[r2SCAN+U] NiAs2O4 (P42/mbc): energy offset ΔE to the next same-spin valence band = 0.03 eV
[r2SCAN+rVV10] Ba2BiUSe6 (P2_1/c): barium 5p occupation number per atom = 6.0, occupied Ba 5p band center relative to the valence band maximum = -12.46 eV, bismuth 6s occupation number per atom = 1.9, occupied Bi 6s band center relative to the valence band maximum = -10.36 eV, bismuth 6p occupation number per atom = 2.3, uranium 6d occupation number per atom = 2.7